Simulation summary

* B1 Ni3 Si2 Ti3 (P-62m, No. 189): DFT-PBEsol (remark: doubtful: the cell and its end members may not have kept one structure) E_mix (ref. Ti6BSi2 and Ni6BSi2, both P-62m) 154.4 meV per atom